When a surface Zr atom (bonded to 6 O, and to S of the adsorbate; 1.7 Å below the adsorbate-free surface's top heavy atom) beside reacted EtSH (split into C2H5S (on Zr) and H (on O)) on (-111)-oriented monoclinic ZrO<sub>2</sub> after surface hydroxylation (4.5 × 10¹⁴ OH/cm² in bridging sites) (adsorption density 0.75 nm⁻²) is calculated with HSE06 ΔSCF on r2SCAN+rVV10 geometries (remark: its lab check passed, but had no case like this; its calibration, in a metal, may not carry over; other products may be lower; less sure for a transition metal in a compound), the core-level Zr 3d5/2 binding energy (from the vacuum level of the adsorbate-free surface, calibrated to one measured line) is 185.90 eV.

When a Zr atom (in C9H24N3Zr; bonded to 3 N, and to 2 O of the surface) of the adsorbed product of the step O-H* + Zr(NEtMe)4 → O-Zr(NEtMe)3* + HNEtMe on OH-terminated α-cristobalite SiO<sub>2</sub>(101) bearing 4.9 single Si–OH groups per square nanometer (adsorption density 0.61 nm⁻²) is calculated with r2SCAN ΔSCF on r2SCAN+rVV10 geometries (remark: its lab check passed, but had no case like this; its calibration, in a metal, may not carry over; the product may have lower forms; less sure for a transition metal in a compound), the core-level Zr 3d5/2 binding energy (from the vacuum level of the adsorbate-free surface, calibrated to one measured line) is 186.04 eV.